Calculated properties

Within r²SCAN+rVV10, a free-standing rhombohedral (R3) HfO$_2$(111) slab with 3 cation layers (bare slab, face polarity assigned from the unrelaxed cut, indices in the 5.1 × 5.1 × 5.1 Å basis) (remark: not checked against measurements) is found to have a parent-crystal ΔE vs. bulk monoclinic (P21/c) of 189.1 meV per cation.